Formula, System, Method, Remark, log10 of the W(110)/Si₃N₄ uptake rate ratio at 150 °C, log10 of the W(110)/Si₃N₄ uptake rate ratio at 250 °C, log10 of the W(110)/Si₃N₄ uptake rate ratio at 350 °C
clean W(110) vs. a-Si₃N₄ bearing 4.3 NH₂/nm² and 4.3 NH/nm², "initial uptake of dichlorobis(cyclopentadienyl)hafnium after the inhibitor bis(dimethylamino)dimethylsilane (100 Pa; a full layer wherever it stays), gas-phase precursor at a pressure of 10 Pa", transition-state theory on rev-vdW-DF2//r2SCAN+rVV10 (no better than guessing on published processes), "this method missed its lab check on sticking probabilities; first steps on ideal surfaces, not a film's selectivity; one patch of a glass that a learned potential made; the reference surface relaxed to a lower form; the slab has a lower form; this approach missed its lab check on selectivity; uptake on W(110) may be too high", -10.3, -8.6, -7.2